First-principles data

[LAK on r2SCAN geometries] amorphous In-Ga-Zn oxide (In:Ga:Zn = 1:2:1), O atom (bonded to 1 In, 1 Ga and 1 Zn; 3.64 Å from the defect) at an O vacancy holding one H (charge -1; as H on metal; the missing O was bonded to 1 In and 2 Ga; nearest metals In at 1.6 Å, Ga at 1.7 Å, Ga at 2.0 Å, Zn at 3.4 Å and In at 3.8 Å) (remark: such values missed their lab check; a learned potential made the glass; metals trap two of the electrons, and in HSE06 such forms are almost never as stable as charge +1): ¹⁷O quadrupole coupling C_Q (eQV_zz/h) = -3.72 MHz
[r2SCAN with HSE06 band edges] elemental silicon (Si), H_Si center, μi = μi(pure element) for every species (remark: not checked against measurements): formation energy (EF = Eg/2) = 3.36 eV, preferred defect charge q with the electron chemical potential at mid-gap = 0.00 e
[ωB97M-V//ωB97X-D3(BJ)] gaseous MoOFCl⁺, cation of: chlorofluorooxomolybdenum: ground-state multiplicity = 2
[scalar-relativistic r2SCAN] isolated neutral Be–Re atom pair, putative electronic ground state: HOMO energy at 0.45 Å = -4.85 eV, HOMO energy at 0.5 Å = -4.42 eV, HOMO energy at 0.6 Å = -3.90 eV, HOMO energy at 0.7 Å = -3.65 eV, HOMO energy at 0.8 Å = -3.55 eV, HOMO energy at 0.9 Å = -3.53 eV